Calculated properties

At the HSE06 level, Fe on C's site in 4H-SiC [P63mc] (4H polytype, quasi-cubic (k) C site, charge +1, 1 unpaired electron, Fe relaxed off the site, like an interstitial beside a vacancy) (remark: from a small supercell, whose images affect the defect strongly) shows a Fe–Si distance (4th nearest Si among the neighbors of Fe and of its original site) of 2.78 Å and a longitudinal spring constant between iron and its 4th nearest silicon atom among the neighbors of its relaxed and initial positions of -1.7 eV/Å².